Calculated properties

According to HSE06, interstitial O near the interface of SiO2 on the polar faces of 4H-SiC (0.6 Å into the amorphous SiO2 from interface 2, the C face, (000-1), of 4H-SiC against SiO2, bonded to 1 C + 2 Si at charge +2, bonded to 2 Si at charge -2) (remark: one site in one model; a metastable level; its depth differs with its charge; this method missed its lab check; includes rebonding) has an E_vert(+2 → +1) − E_V in 4H-SiC of 1.42 eV, a structural relaxation energy after vertical charging, q = +2 to q = +1 of 0.85 eV and a ΔQ between the relaxed geometries of charge states +2 and +1 of 4.8 amu^½ Å.